{"compound": "BaP", "space_group": "Immm", "method": "DFT-PBEsol", "remark": "without LO-TO splitting", "highest phonon wavenumber at q = 0 (without LO–TO splitting) [cm-1]": 432}
{"compound": "Y2VAu3", "space_group": "R-3m", "method": "PET-OMat-S (machine-learned potential)", "remark": "without LO-TO splitting", "highest phonon wavenumber at q = 0 (without LO–TO splitting) [cm-1]": 228}